Computed values

Task: estimate the r2SCAN+rVV10 result for CHF3 adsorbed on bare Si(100), with buckled dimers (p(2×2)) (coverage 0.85 per nm², intact).
Answer: minimum nonbonded F(ads)···Si(surf) distance 3.39 Å, largest C-F bond length change, adsorbed minus free molecule 0.007 Å and largest C-H bond length change, adsorbed minus free molecule -0.001 Å

Task: estimate the r²SCAN result for Si₃Ge (space group P-4m2) in which B replaces 0.694% of the Si atoms (2.5×10²⁰ cm⁻³) (ordered alloy, periodic array of neutral dopants, site beside 4 Si, at the undoped r2SCAN lattice, site symmetry -42m, no spin-orbit coupling) (remark: not checked against measurements; another form is close in energy, and other methods may prefer it).
Answer: energy of the conduction valley at 0.33 of the way from Γ to Z relative to the band edge (undoped host) 0.189 eV and change on doping in the energy of the conduction valley at 0.33 of the way from Γ to Z relative to the band edge 0.011 eV

Q: What does r2SCAN on RPBE geometries give for interstitial N atom at a basal edge dislocation with b = 1/3⟨11-20⟩ in Co (No. 194) (Burgers vector 1/3⟨11-20⟩, line along ⟨1-100⟩, glide plane (0001), one defect per 8.7 Å of line) (remark: this method missed its lab check in other metals; this method wrongly puts fcc cobalt below hcp)?
A: The dislocation binding energy Eb (Eb > 0 means attraction) is 0.18 eV.

Q: What does B2GP-PLYP-D3(BJ)//ωB97X-D3(BJ) give for the ionizing collision of an electron with a free SiH₂(PH₃) molecule producing SiH(PH₃) + H⁺ + 2e (remark: not checked against measurements)?
A: The thermodynamic threshold (T = 0 K) is 16.70 eV.